First-principles data

DFT (r2SCAN) run on Sn2PbP2Se6 in P-3 finished: formation energy = -0.26 eV/atom
r²SCAN+rVV10 run on RhMnNi2Se8 in C2/m (remark: not the ground state) finished: formation energy = -0.45 eV/atom
optB86b-vdW run on Ga4BP5 in R3m (remark: doubtful: it includes the strain energy of another functional's geometry) finished: formation energy = -0.27 eV/atom
hybrid DFT (HSE06) run on Hf5MoRu4 in P4/mmm (remark: doubtful: it includes the strain energy of another functional's geometry) finished: formation energy = -0.79 eV/atom
PET-OMAD-S (machine-learned potential) run on Sc3MoN4 in P2/c finished: formation energy = -1.73 eV/atom
BEEF-vdW run on ordered CoAl0.5Ga1.5 in Pn-3m finished: formation energy = -0.16 eV/atom
r²SCAN+rVV10+SOC run on Cu8In in I4/mmm finished: formation energy = 0.01 eV/atom
DFT (PBEsol) run on TmHg in Pm-3m finished: formation energy = -0.66 eV/atom
optPBE-vdW run on Mn4PdPtNi6 in C2/m (remark: doubtful: it includes the strain energy of another functional's geometry) finished: formation energy = -0.11 eV/atom
DFT (LDA) run on ZrTi2Pd4Sb4 in I-42m (remark: doubtful: it includes the strain energy of another functional's geometry) finished: formation energy = -0.61 eV/atom
DFT (LDA) run on Ta2SiGe3 in Amm2 (remark: doubtful: it includes the strain energy of another functional's geometry) finished: formation energy = -0.30 eV/atom
hybrid DFT (HSE06) run on Na7Ag5Sb4O16 in P2 finished: formation energy = -1.25 eV/atom